Task: estimate the DFT-r2SCAN result for SrCd2Sb2 (P-3m1).
Answer: calculated smallest valence-to-conduction band gap at the same k-point 0.366 eV

Q: What does GLLB-SC give for MgCdHg2S4 (Pmm2) (on the lattice of MgCdHg2Se4)?
A: The calculated smallest valence-to-conduction band gap at the same k-point is 1.383 eV.